According to PET-OMat-S (machine-learned potential), W$_{3}$Cr$_{5}$ (space group Cmm2, no. 35) has a bulk modulus of 239 GPa.

According to GGA-PBEsol, InGaN$_{2}$ (space group P-4m2, no. 115) (+1% uniaxial strain along [110]) has a volume of 13.4 Å³ per atom.

At the r²SCAN level, CdHgSeTe (space group P3m1, no. 156) (+2.25% shear strain between [0001] and [11-20]) shows an energy relative to the unstrained cell of 0.574 meV/atom and a shear stress of 0.250 GPa.

According to r²SCAN, HfZrCN (space group P4/mmm, no. 123) (at 4.5 GPa) has a density of states within about 0.2 eV of the Fermi level of 0.219 states/eV per atom and a mean Fermi velocity of 9.123 10⁵ m/s.